Simulation summary

ωB97M-V//ωB97X-D3(BJ) predicts that the CF3⁻ + BCl2 fragmentation channel of gas-phase B(CF3)Cl2⁻ (remark: not checked against measurements) has an E_diss at 0 K of 3.58 eV.

ωB97M-V//ωB97X-D3(BJ) predicts that the gas-phase dissociation TiH2Cl2⁻ → TiHCl2 + H⁻ (remark: not checked against measurements) has an E_diss at 0 K of 3.79 eV.

ωB97M-V//ωB97X-D3(BJ) predicts that the gas-phase reaction SnCl2(OH)2⁻ → SnCl2(OH)⁻ + OH (remark: not checked against measurements) has an E_diss at 0 K of 1.82 eV.

ωB97M-V//ωB97X-D3(BJ) predicts that the GaH(OH) + OH⁺ product channel in the gas-phase dissociation of GaH(OH)2⁺ (remark: not checked against measurements) has an E_diss at 0 K of 6.87 eV.

ωB97M-V//ωB97X-D3(BJ) predicts that the gas-phase dissociation PhNO2⁺ → Ph + NO2⁺ (parent molecule: nitrobenzene) (remark: not checked against measurements) has an E_diss at 0 K of 3.05 eV.

ωB97M-V//ωB97X-D3(BJ) gives the gas-phase dissociation SeMe(NHMe)⁻ (in loosely held pieces) → SeMe⁻ + NHMe (remark: not checked against measurements; the ion is at best metastable) an E_diss at 0 K of 0.47 eV.

ωB97M-V//ωB97X-D3(BJ) gives the gas-phase dissociation MnMe(CO)2⁻ → Mn(CO)2⁻ + CH3 (remark: not checked against measurements; spin-contaminated; a ground state's spin is unsure) an E_diss at 0 K of 2.94 eV.

ωB97M-V//ωB97X-D3(BJ) gives the gas-phase dissociation Fe(CO)4(SMe2)⁻ (in loosely held pieces) → Fe(CO)3(SMe2)⁻ + CO (remark: not checked against measurements; the double hybrid and the other functionals disagree) an E_diss at 0 K of 1.24 eV.

ωB97M-V//ωB97X-D3(BJ) predicts that the gas-phase dissociation Si(SiMe3)Cl2⁺ → SiCl2 + SiMe3⁺ (remark: not checked against measurements) has an E_diss at 0 K of 1.12 eV.

ωB97M-V//ωB97X-D3(BJ) gives the gas-phase dissociation W(O)Me⁻ → WMe⁻ + O (remark: not checked against measurements) an E_diss at 0 K of 7.75 eV.

ωB97M-V//ωB97X-D3(BJ) predicts that the gas-phase dissociation GeHMeCl2⁻ → GeHCl2⁻ + CH3 (remark: not checked against measurements) has an E_diss at 0 K of 1.12 eV.

ωB97M-V//ωB97X-D3(BJ) gives the gas-phase dissociation Ni(MeCp)(allyl)⁻ → Ni(allyl) + MeCp⁻ (remark: not checked against measurements) an E_diss at 0 K of 2.53 eV.

ωB97M-V//ωB97X-D3(BJ) gives the gas-phase dissociation GeMe2(NH2)2⁺ → GeMe2(NH2) + NH2⁺ (remark: not checked against measurements) an E_diss at 0 K of 6.60 eV.

ωB97M-V//ωB97X-D3(BJ) gives C3F6⁺(g) → CF3CCF2⁺(g, rearranged) + F(g) (parent molecule: hexafluoropropene) (remark: not checked against measurements) an E_diss at 0 K of 2.49 eV.

ωB97M-V//ωB97X-D3(BJ) gives the AlH + NCO⁺ product channel in the gas-phase dissociation of AlH(NCO)⁺ (remark: not checked against measurements) an E_diss at 0 K of 8.16 eV.

ωB97M-V//ωB97X-D3(BJ) gives Cl⁺ elimination from ZrHCl⁺ in vacuum to yield ZrH (remark: not checked against measurements; a ground state's spin is unsure) an E_diss at 0 K of 11.24 eV.

ωB97M-V//ωB97X-D3(BJ) gives the gas-phase dissociation Mo(iPrCp)H2⁺ (rearranged) → Mo(iPrCp)H⁺ + H (remark: not checked against measurements; a ground state's spin is unsure) an E_diss at 0 K of 2.57 eV.

ωB97M-V//ωB97X-D3(BJ) predicts that the gas-phase dissociation CBr3⁺ → CBr2 + Br⁺ (remark: not checked against measurements) has an E_diss at 0 K of 6.16 eV.

ωB97M-V//ωB97X-D3(BJ) predicts that the gas-phase dissociation LaCp2⁺ → LaCp⁺ + Cp (remark: not checked against measurements) has an E_diss at 0 K of 4.48 eV.

ωB97M-V//ωB97X-D3(BJ) predicts that the gas-phase dissociation WCl5(OMe2)⁺ → WCl5⁺ + Me2O (remark: not checked against measurements; far from the other functionals) has an E_diss at 0 K of 1.40 eV.

ωB97M-V//ωB97X-D3(BJ) predicts that the gas-phase dissociation AlH(OtBu)⁻ → AlH⁻ + OtBu (remark: not checked against measurements) has an E_diss at 0 K of 4.49 eV.

ωB97M-V//ωB97X-D3(BJ) predicts that the gas-phase dissociation PtF6⁻ → PtF5 + F⁻ (remark: not checked against measurements; far from the other functionals) has an E_diss at 0 K of 5.65 eV.

ωB97M-V//ωB97X-D3(BJ) gives the gas-phase dissociation Ga(CH2SiMe3)Cl2⁻ → Ga(CH2SiMe3)Cl⁻ + Cl (remark: not checked against measurements) an E_diss at 0 K of 3.53 eV.

ωB97M-V//ωB97X-D3(BJ) predicts that gas-phase elimination of an atomic chlorine anion from HfCl4(NH3)⁻ to leave HfCl3(NH3) (remark: not checked against measurements) has an E_diss at 0 K of 2.38 eV.